Simulation summary

* Ga4NP3 in Pmm2, Ge substituting for P (site 1 of 2), 1 in 12: BEEF-vdW calculated gap between the highest occupied and lowest unoccupied levels 0.000 eV
* Pd3S2 in R32: MACE-MPA-0 (machine-learned potential) heat of formation -0.2 eV atom⁻¹